Simulation summary

monoclinic barium zinc phosphide (Ba₃Zn₂P₄) [C2/m]
functional: r2SCAN
lowest zone-center optical phonon frequency (negative if imaginary): 53.65 1/cm